Calculated properties

formula & space group & system & theory & remark & result \\
\hline
Ga2Rh & I4/mcm & - & HISS & doubtful & lowest optical-branch frequency at the BZ center (negative for an imaginary mode) 111.5 cm^-1 \\
V2MgSe4 & C2/m & - & SevenNet-l3i5 (machine-learned potential) & - & lowest optical-branch frequency at the BZ center (negative for an imaginary mode) 84.70 cm^-1 \\
Zr2As & I4/mmm & cell parameters taken from Ti2As & DFT-PBEsol & - & lowest optical-branch frequency at the BZ center (negative for an imaginary mode) 122.1 cm^-1 \\
K2SeCl4 & I4/mmm & - & SevenNet-l3i5 (machine-learned potential) & - & lowest optical-branch frequency at the BZ center (negative for an imaginary mode) 46.27 cm^-1 \\
ZnAuTi2 & I4/mmm & - & PET-OMat-S (machine-learned potential) & - & lowest optical-branch frequency at the BZ center (negative for an imaginary mode) 117.5 cm^-1 \\
PtK2S2 & Immm & - & DFT-PBEsol & - & lowest optical-branch frequency at the BZ center (negative for an imaginary mode) 87.69 cm^-1; mean high-frequency relative permittivity 5.562; static refractive index n(0) averaged over directions 2.358 \\
AuIrS2 & R-3m & - & DFT (LDA) & - & lowest optical-branch frequency at the BZ center (negative for an imaginary mode) 72.67 cm^-1 \\
gadolinium nickel borocarbide & I4/mmm & - & PET-OMat-S (machine-learned potential) & - & lowest optical-branch frequency at the BZ center (negative for an imaginary mode) 123.3 cm^-1 \\
BaCu2P2 & I4/mmm & - & DFT-PBEsol & - & lowest optical-branch frequency at the BZ center (negative for an imaginary mode) 78.25 cm^-1 \\
zinc metavanadate & C2 & shear strain of +5.4% between the [010] and [001] directions & DFT-PBEsol & - & lowest optical-branch frequency at the BZ center (negative for an imaginary mode) 52.71 cm^-1; mean high-frequency relative permittivity 4.615; static refractive index n(0) averaged over directions 2.148 \\
dinickel boride & I4/mcm & ε_[001] = -2.4%, uniaxial & HISS & - & lowest optical-branch frequency at the BZ center (negative for an imaginary mode) 144.8 cm^-1 \\
Al2GaInO6 & R3m & - & r²SCAN+D3(BJ) & - & lowest optical-branch frequency at the BZ center (negative for an imaginary mode) 101.1 cm^-1; mean high-frequency relative permittivity 3.572; static refractive index n(0) averaged over directions 1.890; Δn (ne − no) -0.039 \\
Al2InPAs2 & I-4m2 & - & PET-MAD-S 1.6 (machine-learned potential) & - & lowest optical-branch frequency at the BZ center (negative for an imaginary mode) 71.09 cm^-1 \\
TiIn2CaO6 & R3 & at 6 gigapascals & DFT-r2SCAN & - & lowest optical-branch frequency at the BZ center (negative for an imaginary mode) 135.0 cm^-1; mean high-frequency relative permittivity 4.511; static refractive index n(0) averaged over directions 2.124; Δn (ne − no) -0.084 \\
NbTiGe & I4/mmm & - & DFT-PBEsol & - & lowest optical-branch frequency at the BZ center (negative for an imaginary mode) 108.5 cm^-1; phonon-limited in-plane resistivity ρab at 300 K 18.73 micro-ohm cm; phonon resistivity ρph parallel to c at T = 300 K 50.48 micro-ohm cm; electron-phonon coupling parameter 0.306; mean free path le of conduction electrons at 300 K 6.258 nm \\
L12 MgPt3 & - & - & DFT-HSE06 & - & lowest optical-branch frequency at the BZ center (negative for an imaginary mode) 121.5 cm^-1 \\
Bi2CaO4 & R-3m & cell parameters taken from SrBi2O4 & rVV10 & - & lowest optical-branch frequency at the BZ center (negative for an imaginary mode) 41.32 cm^-1 \\
orthorhombic silicon disulfide & Ibam & ε_[100] = +3%, uniaxial & r²SCAN+D3(BJ) & - & lowest optical-branch frequency at the BZ center (negative for an imaginary mode) 74.91 cm^-1 \\
GaCo3Sc2 & R-3m & ε_[1-100] = +1%, uniaxial & DFT-r2SCAN & - & lowest optical-branch frequency at the BZ center (negative for an imaginary mode) 85.96 cm^-1 \\
NiRh2MgC & P4/mmm & - & DFT-HSE06 & - & lowest optical-branch frequency at the BZ center (negative for an imaginary mode) 127.1 cm^-1 \\
HfZrV2Ge2 & I4mm & - & DFT-HSE06 & - & lowest optical-branch frequency at the BZ center (negative for an imaginary mode) 117.4 cm^-1 \\
zinc-blende cadmium selenide & F-43m & ε_[110] = -1.5%, uniaxial & N12 & - & lowest optical-branch frequency at the BZ center (negative for an imaginary mode) 161.9 cm^-1 \\
Rb3FrBr4 & Cmmm & - & DFT-HSE06 & - & lowest optical-branch frequency at the BZ center (negative for an imaginary mode) 28.53 cm^-1 \\
silver aluminate & Pna21 & - & DFT-r2SCAN & - & lowest optical-branch frequency at the BZ center (negative for an imaginary mode) 49.00 cm^-1 \\